Calculated properties

PBEsol ΔSCF on r2SCAN+rVV10 geometries run on hydroxyl-covered anatase TiO2(001) with a terminal OH density of 4.7 × 10¹⁴ cm⁻², surface Ti atom (bonded to 6 O; 1.4 Å below the adsorbate-free surface's top heavy atom) beside reacted XeF2 (split into Xe (with no bond to the surface) and 2 × F (on Ti)), θ = 0.78 nm⁻² (remark: its lab check passed, but had no case like this; the real surface's full reconstruction is left out; other products may be lower; less sure for a transition metal in a compound) finished: Ti 2p3/2 binding energy shift relative to the substrate peak = -0.27 eV
binary-encounter-Bethe (BEB) theory on Hartree-Fock orbitals with an ωB97M-V threshold run on gaseous RuEt, name: ethylruthenium (remark: not checked against measurements; a species has a lower, rearranged form) finished: Maxwellian EII rate coefficient at kT_e = 2 eV = 1.1e-15 m³/s, Maxwellian EII rate coefficient at kT_e = 3 eV = 5.7e-15 m³/s, Maxwellian EII rate coefficient at kT_e = 5 eV = 2.6e-14 m³/s, Maxwellian EII rate coefficient at kT_e = 10 eV = 1.1e-13 m³/s
PBEsol ΔSCF on r2SCAN geometries run on β-gallium(III) oxide (No. 12), substitutional beryllium on the gallium site adjacent to substitutional aluminum on the gallium site (BeGa–AlGa), charge -1, on the Ga site with 6 O at 1.94 to 2.07 Å and the Ga site with 4 O at 1.84 to 1.87 Å, atom: Be with 4 O at 1.64 to 1.84 Å, part of the defect (remark: such values missed their lab check, which had only other elements) finished: Be 1s BE shift referenced to the beryllium-on-gallium defect with charge -1 = 0.03 eV
r2SCAN on r2SCAN+rVV10 geometries run on (101) surface of α-cristobalite SiO2 with a single-silanol density of 4.9 nm⁻², C atom (bonded to 3 H and C; 1.4 Å above the adsorbate-free surface's top heavy atom) of intact adsorbed AlEt2Cl, θ = 0.61 nm⁻² finished: ground-state q_Bader(C) = -0.01 e, C Bader charge (core-hole state, incl. hole charge) = -1.09 e, Bader electron gain ΔN of the adsorbate in response to core ionization (overestimates the transferred charge) = 0.06
rev-vdW-DF2 run on reaction Al(acac)I* → Al(acac)* + I* on Al-terminated Ni2Al3(10-11), acac: acetylacetonate (remark: this method puts whole depositions too far uphill) finished: ΔE_rxn (species adsorbed separately) = 0.03 eV
LC-ωPBE-D3(BJ)/SMD//B3LYP-D4 run on aqueous H2O2/F⁻ oxidation of the edge SiF2-Si bond on an H-terminated Si10 cage representing Si(100), 3 additional explicit solvent waters, etchant standard state 1 mol/L, etchant pieces together from the start, non-lowest alternative, multistep oxidation (remark: this method missed its lab check; the vibrations don't confirm a saddle) finished: Gibbs free energy barrier at 25 °C (largest rise from the reactants or any preceding minimum) = 93.8 kJ/mol
DFT (r2SCAN) run on a-In–Ga–Zn–O with cation ratio In:Ga:Zn = 3:2:1, Ga atom (bonded to 4 O; 3.63 Å from the defect) at an O vacancy (charge 0; the missing O was bonded to 3 In and 1 Zn; nearest metals In at 1.9 Å, Zn at 1.9 Å, In at 2.1 Å, In at 3.2 Å and Zn at 3.5 Å) (remark: not checked against measurements; a learned potential made the glass; it may ionize in a larger cell; with the core hole its sign may differ) finished: initial-state Ga 1s core-level shift (CLS) from the mean Ga binding energy in the defect-free film = -0.20 eV, ΔEB(Ga 1s, initial state) with respect to the same site in the defect-free cell = 0.02 eV
r2SCAN+rVV10 run on Sc-doped antipolar orthorhombic Pbca Hf0.5Zr0.5O2 with 12.5% Sc on the cation sites and 3.12% charge-compensating O vacancies on the O sites, on a (111) polar-phase template at -2% epitaxial strain, in its own energetically favored orientation, one Hf14Zr14Sc4O62 quasirandom configuration finished: CN_eff(Sc) = 6.4, d_mean(Sc), bond length = 2.124 Å, CN_eff(Hf) = 6.7, d_mean(Hf), bond length = 2.113 Å, CN_eff(Zr) = 6.6, d_mean(Zr), bond length = 2.127 Å
HISS run on an O vacancy holding one H in amorphous In-W oxide (In:W = 5:1) (remark: a learned potential made the glass; not checked against measurements; leaves out levels buried in the valence band; some of its traps are shallow in r2SCAN, and may ionise in a larger cell) finished: site-to-site spread (SD) of the occupied defect Kohn-Sham eigenvalue, charge state -1 = 0.47 eV
r2SCAN on r2SCAN+rVV10 geometries run on F- and NH-terminated amorphous Si3N4 (4.3 and 4.3 per nm², respectively), O atom (bonded to H and C, and to Si of the surface; donating an H bond to N) of intact adsorbed MeOH, θ = 0.86 nm⁻² (remark: one small patch, and a learned potential made the glass; the surface is metastable, as it has a lower form) finished: ground-state q_Bader(O) = -1.30 e, O Bader charge (core-hole state, incl. hole charge) = -0.80 e, Bader electron gain ΔN of the adsorbate in response to core ionization (overestimates the transferred charge) = 0.20
r2SCAN ΔSCF on r2SCAN+rVV10 geometries run on clean monoclinic HfO2(-111) surface, Ga atom (in C4H10Ga; bonded to 2 C, and to 2 O of the surface) of the adsorbed product of the step GaEt3 → GaEt2* + Et*, θ = 0.76 nm⁻² (remark: its lab check passed, but had no case like this; its calibration, in a metal, may not carry over; the product may have lower forms) finished: Ga 2p3/2 core-level binding energy (CLBE, from the surface's pre-adsorption vacuum level, aligned to one measured peak) = 1122.02 eV
PBE0-D3(BJ)//ωB97X-D3(BJ) run on gas-phase dissociative ionization e⁻ + LaCp2(SH) → LaCp2 + SH⁺ + 2 e⁻ (remark: not checked against measurements) finished: 0 K thermochemical threshold energy = 14.33 eV
harmonic transition-state theory on optB88-vdW//rev-vdW-DF2 run on surface reaction AlHCl* → AlCl* + H* over η2-CuAl(001) (Al/Cu termination, b < c < a setting) (remark: the same calculation in rev-vdW-DF2 missed its lab check on barriers) finished: 200 °C forward rate constant, log10(k/s⁻¹) = 4.8, 300 °C forward rate constant, log10(k/s⁻¹) = 6.2, 400 °C forward rate constant, log10(k/s⁻¹) = 7.2, log10(k_rev/s⁻¹) at 300 °C, per site at unit coverages = 7.7
LAK on r2SCAN geometries run on a-In–Ga–Zn–O with cation ratio In:Ga:Zn = 5:1:3, O atom (bonded to 2 In and 2 Zn at 1.99 to 2.27 Å) (the lower in coupling of 2 such), undefected host, quenched structure no. 5 (remark: such values missed their lab check; a learned potential made the glass) finished: ¹⁷O quadrupole coupling C_Q (eQV_zz/h) = -1.46 MHz
LC-ωPBE-D3(BJ)/SMD//B3LYP-D4 with no outer waters and a literature proton hydration energy run on the aqueous equilibrium [Ba(C6H4O2)(H2O)6] + H2O ⇌ [Ba(C6H4O2)(OH)(H2O)6]⁻ + H⁺, ligand, in any protonation state: catecholate (remark: the same calculation in ωB97M-V/SMD missed its lab check; the method's mean absolute error on like measurements is 4.1 log units) finished: acid ionization constant (pK_a) at 25 °C = 19.4
hybrid DFT (HSE06) run on Ge4Se3S (No. 2), tungsten interstitial (W(i)), ordered alloy (remark: a lower state may be missing; a charge may not be stable; a further charge may be stable; this method missed its lab check) finished: upper limit of the stable charge-state range = 4 e, lowest value of q among the stable charge states = -3 e
RPBE run on W at the Σ9 (114)[1-10] symmetric tilt grain boundary in fcc Ir, one solute atom per 1.25 nm² (remark: only its sign in r2SCAN was checked against measurements; the parted cell's thin grains changed as it relaxed) finished: Rice-Wang change in work of separation per solute atom, solute left in its as-cleaved position (negative if embrittling) = 0.82 eV
r2SCAN+rVV10 with HSE06 band edges run on cristobalite-like germanium diselenide (No. 122), platinum interstitial (Pt(i)), dopant-favourable growth limit, μ_Pt − μ_Pt(elemental) = -1.09 eV (remark: a lower state may be missing; not checked against measurements) finished: defect formation energy at the valence band maximum (q = +2) = 0.91 eV, defect formation energy at the valence band maximum (q = +1) = 1.27 eV, defect formation energy at the valence band maximum (q = 0) = 1.89 eV, defect formation energy at the valence band maximum (q = -1) = 3.77 eV, defect formation energy at the valence band maximum (q = -2) = 5.44 eV, defect formation energy at the valence band maximum (q = -3) = 7.91 eV
HSE06 ΔSCF on r2SCAN geometries run on a-Ga-Zn-O (cation ratio Ga:Zn = 1:2), O atom (neighbours Ga at 1.89 Å (which has 4 O), Zn at 2.00 Å (4 O), Zn at 2.04 Å (3 O), Zn at 2.11 Å (5 O); 2.8 Å from the defect) at an O vacancy (charge +2; the missing O was bonded to 1 Ga and 3 Zn; nearest metals Zn at 2.1 Å, Zn at 2.3 Å, Zn at 2.5 Å, Ga at 3.1 Å and Zn at 3.3 Å) (remark: not checked against measurements; a learned potential made the glass; includes a lasting rearrangement of the glass; without the cell's charged background, about 0.2 eV higher per unit of positive charge) finished: O 1s chemical shift in binding energy, referenced to the average of all O sites in the defect-free film = 0.20 eV
DFT (r2SCAN) run on platinum (No. 225), oxygen interstitial at a coherent twin boundary (CTB) lying on (111) (remark: not checked against measurements) finished: segregation energy at the lowest-energy site in the fault (negative = bound) = -0.242 eV
a mean-field microkinetic model on optB88-vdW//rev-vdW-DF2 (worse than guessing on published processes) run on three-step thermal ALD of NiAl with Ni(CO)4, Al(CH3)3 and H2 pulses, in that order, on Al-terminated NiAl(100), doses: 10 Pa for 2 s then 100 Pa for 10 s then 100 Pa for 10 s, with 5 s purges (remark: this model missed its lab check; growth from the precursor alone may be false; the model has no sink for the precursor's carbon, so any that stays limits growth; saturation is unsure, as dense layers rebuild the surface; unlimited, CVD-like growth from an endless supply of gas, off the film's composition, with solid C favoured) finished: net number of Al atoms deposited per unit area per cycle at 300 °C = 5.1 atoms/nm², net number of Ni atoms deposited per unit area per cycle at 300 °C = 62 atoms/nm², net number of Al atoms deposited per unit area per cycle at 400 °C = 16 atoms/nm², net number of Ni atoms deposited per unit area per cycle at 400 °C = 8.8 atoms/nm²
HISS run on O_i near the a-ZrO2/a-Al2O3 interface, within amorphous ZrO2, 5.3 Å off interface 1, attached to 3 Zr in charge state q = +2, to 3 Zr in charge state q = -2 (remark: one site in one model; the defect moves or rebonds away from this site; not converged with the cell's size; its depth differs with its charge; the same calculation in HSE06 missed its lab check) finished: U_eff (q = +1) = -0.45 eV
DFT (r2SCAN) run on Mg diffusion along the Σ3 (112)[1-10] symmetric tilt grain boundary in bcc Mo (remark: this method missed its lab check) finished: total activation energy for diffusion along [1-10] = 3.98 eV, total activation energy for diffusion along [11-1] = 3.80 eV, activation energy in the easiest direction minus the bulk value = -0.52 eV, Qgb,min − Q_bulk + E_seg = -0.54 eV
HSE06-D3(BJ) on r2SCAN+rVV10 geometries run on HfSSe (S-Hf-Se from the bottom) on HfS2 bilayer in AbC CbA stacking, stacking listed bottom to top, anions in uppercase, layers strained to a common in-plane lattice constant (remark: not checked against measurements) finished: change in electrostatic potential from the bottom vacuum to the top vacuum = -30.8 mV